Calculated properties

wurtzite aluminium nitride, O_N-Zr_Al pair, charge -1, spin 1/2, about Cs symmetry, nucleus: Al with 4 N at 1.88 to 1.90 Å, 5.32 Å from the atom with the most spin, mean of 2 alike / PBEsol on HSE06 geometries (remark: the isotropic part lacks core polarization) / ²⁷Al isotropic hyperfine coupling constant 15.9 MHz / ²⁷Al anisotropic hyperfine constant b (A∥ = a + 2b) 0.88 MHz
alpha-Al2O3 in R-3c, Zr on Al's site next to Zr on Al's site, charge -1, spin 1/2, about Ci symmetry, nucleus: Al with 6 O at 1.82 to 1.99 Å, 3.24 Å from the atom with the most spin, mean of 2 alike / DD-PBE0 on HSE06 geometries (remark: the isotropic part lacks core polarization) / ²⁷Al isotropic hyperfine coupling constant 19.8 MHz / ²⁷Al anisotropic hyperfine constant b (A∥ = a + 2b) 0.42 MHz